Calculated properties

When As-site C in the core of the 90° As-core Shockley partial in As1 B1 (F-43m) (Burgers vector 1/6⟨112⟩, line along ⟨110⟩, glide plane (111), core structure: glide set, with the double-period reconstruction, one defect per 13.5 Å of line) is calculated with HSE06 on r²SCAN geometries (remark: the same calculation in r2SCAN missed its lab check in Si; includes the potential of a charged line, which depends on the cell), the binding energy to the dislocation in charge state -1 (positive = attractive) is 1.31 eV.
We ran r2SCAN on Ge on Ga's site at the perfect basal screw dislocation in GaN (P63mc) (Burgers vector 1/3⟨11-20⟩, line along ⟨11-20⟩, core structure: shuffle set, in the middle of a six-membered ring, one defect per 12.7 Å of line) (remark: this method missed its lab check in Si) and found that its binding energy to the dislocation in charge state +1 (positive = attractive) is 0.10 eV.
When Cd_Al at an a-type edge threading dislocation in Al1 N1 (P63mc) (Burgers vector 1/3⟨11-20⟩, line along [0001], glide plane (1-100), core structure: 4 ring, one defect per 10.0 Å of line) is calculated with r2SCAN (remark: this method missed its lab check in Si; the clean core has a lower form, which was corrected for), the segregation energy to the dislocation with EF at VBM + 0.56 eV, sign chosen so that positive means attraction is 2.56 eV and the segregation energy to the dislocation with EF at VBM + 3.09 eV, sign chosen so that positive means attraction is 2.30 eV.
We ran r2SCAN on substitutional Si on the P site at the Ga-core 90° Shockley partial in Ga1 P1 (F-43m) (Burgers vector 1/6⟨112⟩, line along ⟨110⟩, glide plane (111), core structure: glide set, with the double-period reconstruction, one defect per 15.4 Å of line) (remark: this method missed its lab check in Si; includes the potential of a charged line, which depends on the cell) and found that its binding energy to the dislocation in charge state -1 (positive = attractive) is 0.22 eV.
When Zn-site S in the core of the 30° Zn-core Shockley partial in S1 Zn1 (F-43m) (Burgers vector 1/6⟨112⟩, line along ⟨110⟩, glide plane (111), core structure: glide set, unreconstructed, one defect per 15.2 Å of line) is calculated with r2SCAN (remark: this method missed its lab check in Si; includes the potential of a charged line, which depends on the cell), the segregation energy to the dislocation with EF at VBM + 0.99 eV, sign chosen so that positive means attraction is 1.98 eV and the segregation energy to the dislocation with EF at VBM + 1.88 eV, sign chosen so that positive means attraction is 3.32 eV.
When O on Sb's site at the Ga core of the 90° Shockley partial in GaSb (F-43m) (Burgers vector 1/6⟨112⟩, line along ⟨110⟩, glide plane (111), core structure: glide set, with the double-period reconstruction, one defect per 17.3 Å of line) is calculated with HSE06 on r²SCAN geometries (remark: the same calculation in r2SCAN missed its lab check in Si; includes the potential of a charged line, which depends on the cell; an electronic state is unsure), the segregation energy to the dislocation with EF at VBM + 0.1 eV, sign chosen so that positive means attraction is 1.17 eV and the segregation energy to the dislocation with EF at VBM + 0.68 eV, sign chosen so that positive means attraction is 1.03 eV.
When substitutional Ti on the In site at the P-core 30° Shockley partial in In1 P1 (F-43m) (Burgers vector 1/6⟨112⟩, line along ⟨110⟩, glide plane (111), core structure: glide set, with its core atoms paired along the line, one defect per 16.7 Å of line) is calculated with r2SCAN (remark: this method missed its lab check in Si), the binding energy to the dislocation in charge state 0 (positive = attractive) is 0.21 eV and the binding energy to the dislocation in charge state +1 (positive = attractive) is 0.15 eV.
When arsenic on the silicon sublattice at the Si core of a vacancy-type Frank partial in C1 Si1 (P63mc) (4H polytype, b = 1/4[0001], u = ⟨11-20⟩, stacking-fault plane (0001), lowest-energy core model found, linear defect density 1 per 12.3 Å) is calculated with HSE06 on r²SCAN geometries (remark: the same calculation in r2SCAN missed its lab check in Si), the segregation energy to the dislocation with EF at VBM + 0.59 eV, sign chosen so that positive means attraction is 0.96 eV and the segregation energy to the dislocation with EF at VBM + 2.27 eV, sign chosen so that positive means attraction is 1.91 eV.
We ran r²SCAN on PBEsol geometries on substitutional Al on the Pt site at the 1/2⟨110⟩ 60° dislocation in Pt (Fm-3m) (1/2⟨110⟩(111) slip system, dislocation line along ⟨110⟩, one defect every 8.3 Å along the dislocation) (remark: this method missed its lab check in other metals; only the best place tried, as it's hardly bound or is repelled) and found that its binding energy to the dislocation (positive = attractive) is 0.01 eV.
We ran r2SCAN on Bi on As's site at the Ga core of the perfect 60° dislocation in GaAs (F-43m) (Burgers vector 1/2⟨110⟩, line along ⟨110⟩, glide plane (111), core structure: glide set, with a 5/7 ring and a single period, one defect per 16.0 Å of line) (remark: this method missed its lab check in Si) and found that its segregation energy to the dislocation with EF at VBM + 0.16 eV, sign chosen so that positive means attraction is 0.81 eV and its segregation energy to the dislocation with EF at VBM + 0.72 eV, sign chosen so that positive means attraction is 0.81 eV.
We ran RPBE on PBEsol geometries on substitutional Cu on the Nb site at the 1/2⟨111⟩ screw dislocation in Nb (Im-3m) (Burgers vector b = 1/2⟨111⟩, ξ = ⟨111⟩, linear defect density of 1 per 8.5 Å) (remark: the same calculation in r2SCAN missed its lab check in other metals) and found that its binding energy to the dislocation (positive = attractive) is 0.11 eV.
We ran HSE06 on r²SCAN geometries on Mg on Al's site at the As core of the 30° Shockley partial in AlAs (F-43m) (Burgers vector 1/6⟨112⟩, line along ⟨110⟩, glide plane (111), core structure: glide set, with its core atoms paired along the line, one defect per 16.1 Å of line) (remark: the same calculation in r2SCAN missed its lab check in Si; includes the potential of a charged line, which depends on the cell) and found that its segregation energy to the dislocation with EF at VBM + 0.68 eV, sign chosen so that positive means attraction is 0.57 eV and its segregation energy to the dislocation with EF at VBM + 1.34 eV, sign chosen so that positive means attraction is 0.57 eV.
We ran RPBE on PBEsol geometries on substitutional Mo on the Ir site at the 1/2⟨110⟩ 60° dislocation in Ir (Fm-3m) (1/2⟨110⟩(111) slip system, dislocation line along ⟨110⟩, one defect every 8.1 Å along the dislocation) (remark: the same calculation in r2SCAN missed its lab check in other metals) and found that its binding energy to the dislocation (positive = attractive) is 0.37 eV.
When V on W's site at the 1/2⟨111⟩ 71° mixed dislocation in W (Im-3m) (Burgers vector 1/2⟨111⟩, line along ⟨111⟩, glide plane (110), one defect per 8.2 Å of line) is calculated with RPBE on PBEsol geometries (remark: the same calculation in r2SCAN missed its lab check), the binding energy to the dislocation (positive = attractive) is 0.37 eV.
When He interstitial at the 1/2⟨110⟩ edge dislocation in Ni (Fm-3m) (1/2⟨110⟩(111) slip system, dislocation line along ⟨112⟩, one defect every 8.7 Å along the dislocation) is calculated with RPBE (remark: the same calculation in r2SCAN missed its lab check), the binding energy to the dislocation (positive = attractive) is 1.12 eV.
We ran RPBE on PBEsol geometries on substitutional Pt on the Al site at the 1/2⟨110⟩ 60° dislocation in Al (Fm-3m) (1/2⟨110⟩(111) slip system, dislocation line along ⟨110⟩, one defect every 8.5 Å along the dislocation) (remark: the same calculation in r2SCAN missed its lab check) and found that its binding energy to the dislocation (positive = attractive) is 0.25 eV.
When Ti on Ta's site at the ⟨100⟩ edge dislocation in Ta (Im-3m) (Burgers vector ⟨100⟩, line along ⟨011⟩, glide plane (011), one defect per 9.3 Å of line) is calculated with RPBE on PBEsol geometries (remark: the same calculation in r2SCAN missed its lab check), the binding energy to the dislocation (positive = attractive) is 0.52 eV.
We ran r2SCAN on Cd_Si at the perfect screw dislocation in Si (Fd-3m) (Burgers vector 1/2⟨110⟩, line along ⟨110⟩, core structure: glide set, reconstructed with a double period, one defect per 15.4 Å of line) (remark: this method missed its lab check) and found that its segregation energy to the dislocation with EF at VBM + 0.21 eV, sign chosen so that positive means attraction is 1.38 eV and its segregation energy to the dislocation with EF at VBM + 0.57 eV, sign chosen so that positive means attraction is 1.13 eV.
We ran HSE06 on r²SCAN geometries on Na on an interstitial site at the Shockley partial with a 30° angle between Burgers vector and dislocation line in C (Fd-3m) (Burgers vector 1/6⟨112⟩, line along ⟨110⟩, glide plane (111), core structure: glide set, with its core atoms paired along the line, one defect per 10.1 Å of line) (remark: the same calculation in r2SCAN missed its lab check in Si) and found that its binding energy to the dislocation in charge state +1 (positive = attractive) is 9.17 eV, its binding energy to the dislocation in charge state 0 (positive = attractive) is 9.55 eV and its binding energy to the dislocation in charge state -1 (positive = attractive) is 9.82 eV.
We ran dielectric-dependent r²SCAN hybrid on r²SCAN geometries on As_O at the perfect basal screw dislocation in O1 Zn1 (P63mc) (Burgers vector 1/3⟨11-20⟩, line along ⟨11-20⟩, core structure: shuffle set, in the middle of a six-membered ring, one defect per 12.9 Å of line) (remark: the same calculation in r2SCAN missed its lab check in Si; the core shifts or is rebuilt, so it depends on the defects' spacing) and found that its Eb to the dislocation (Eb > 0 attractive), EF at midgap, q_core = +3, q_bulk = +1 is 2.94 eV.